Calculated properties

- ordered InP0.75Sb0.25 in P3m1: PBEsol lowest ω_opt(Γ) (< 0 if imaginary) 29.94 cm^-1
- MgCdGe2P3As in P1: HSE06 mean bond length at the Mg site for 4-fold coordination 2.553 Å